| compound | space group | case | method | remark | result |
|---|---|---|---|---|---|
| monoclinic Ti6C3S2 | C2/m, No. 12 | - | SCAN+rVV10 | - | near-Fermi-level density of states (DOS, window half-width ≈ 0.4 eV) 0.486 states/eV per atom |
| NaCaP | F-43m | (110) surface, 19.0 Å film | HSE06 | - | calculated band gap 1.99 eV |
| tetragonal Cu2MoSe4 | P-42m, No. 111 | 2D sheet, 1 layer thick | HSE06+BSE | - | binding energy of the lowest zero-momentum exciton 1.070 eV; spectral position of the lowest-energy bright exciton 1.466 eV |
| Fr2SnI4 | - | film, in (100) orientation,, ~12 Å thick, indexed on the ordered crystal's axes | SCAN+rVV10 | - | EA 3.35 eV |
| orthorhombic Ta5Mo3 | Pmm2, No. 25 | molybdenum-site tungsten (WMo) (next to 2 Mo and 6 Ta), substituted fraction x = 1/12 | r2SCAN+SOC | - | near-Fermi-level density of states (DOS, window half-width ≈ 0.4 eV) 0.877 states/eV per atom |
| Y5IrZn4 | P4/mmm | - | PBEsol | - | lowest zone-center optical phonon frequency (negative if imaginary) 48.70 cm-1 |
| trigonal Mg2CdHgSe4 (11-20) | P3m1, No. 156 | film thickness 6.4 Å | PBEsol | - | EA 3.96 eV |
| triclinic Pd8GaTe2 | P-1, No. 2 | palladium-site indium (InPd) (next to 8 Pd and 3 Te), substituted fraction x = 1/24 | r²SCAN | - | energy of substitution -0.11 eV |
| hexagonal CaYPd4Al2 (11-20) | P-6m2, No. 187 | film thickness 6.5 Å | r²SCAN | - | near-Fermi-level density of states (DOS, window half-width ≈ 0.2 eV) 0.505 states/eV per atom |
| tetragonal cadmium germanium nitride (110) | I-42d, No. 122 | film thickness 8.6 Å | PBEsol+D3(BJ) | - | EA 4.66 eV |
| orthorhombic RuWO5 | Pmma, No. 51 | oxygen-site nitrogen (NO) (next to 2 Ru), substituted fraction x = 1/20 | r²SCAN | doubtful: the average over energy may be far from the value at the Fermi level itself, and can even change the other way | near-Fermi-level density of states (DOS, window half-width ≈ 0.4 eV) 0.192 states/eV per atom |
| Hf2Ti3C4 | C2/m | B substituting for C (next to 1 Hf and 5 Ti), 1 in 12 | r2SCAN+D3(BJ) | - | near-Fermi-level density of states (DOS, window half-width ≈ 0.4 eV) 0.265 states/eV per atom |
| orthorhombic La2Ni2Ga (100) | Cmmm, No. 65 | film thickness 3.9 Å | r²SCAN | - | γ_surf 1.00 J/m^2 |
| monoclinic Ag3Te2 | P2, No. 3 | silver-site gold (AuAg) (10-fold site), substituted fraction x = 1/18 | PBEsol | - | energy of substitution 0.12 eV |
| Ru7Ir3 | P-6m2 | Fe substituting for Ru (site 4 of 4), 4.76% Fe | r²SCAN | - | near-Fermi-level density of states (DOS, window half-width ≈ 0.4 eV) 0.861 states/eV per atom; spin polarization around the Fermi energy 0.59 %; largest local spin magnetic moment μ_spin 2.970 Bohr magnetons |
| monoclinic CdZnGeO4 | Cm, No. 8 | neutral germanium vacancy (VGe) (6-fold site), calculated in a cell of 28 atoms | HSE06 | doubtful | calculated widest band gap in the vicinity of the Fermi level 1.154 eV |
| A15 Mo3Ge | - | molybdenum-site yttrium (YMo), substituted fraction x = 1/24 | r2SCAN+SOC | - | near-Fermi-level density of states (DOS, window half-width ≈ 0.4 eV) 0.478 states/eV per atom |
| orthorhombic molybdenum hemicarbide | - | - | r²SCAN | - | near-Fermi-level density of states (DOS, window half-width ≈ 0.4 eV) 0.548 states/eV per atom |
| tetragonal Ta2NbMo3 (110) | P4/mmm, No. 123 | film thickness 4.5 Å | PET-OMat-S (machine-learned potential) | - | γ_surf 2.50 J/m^2 |
| tetragonal Mg9InSn2 | P4/mmm, No. 123 | neutral hydrogen interstitial (H_{i}), calculated in a cell of 24 atoms | PBEsol | doubtful | near-Fermi-level density of states (DOS, window half-width ≈ 0.4 eV) 0.349 states/eV per atom |
| Mg2GdNi9 | R-3m | neutral Mg vacancy, 36-atom cell, from the pure elements | r²SCAN | doubtful: it includes the strain energy of another functional's geometry | E_f 2.55 eV |
| RbLi2F3 | Immm | (100) surface, 5.8 Å film | r²SCAN | - | γ_surf 0.48 J/m^2 |
| cubic Cs2KCrBr6 (110) | Fm-3m, No. 225 | film thickness 15.7 Å | PBEsol | - | γ_surf 0.15 J/m^2 |
| CaCu2Si | R-3m | (11-20) surface, 6.1 Å film | PBEsol | - | γ_surf 1.29 J/m^2 |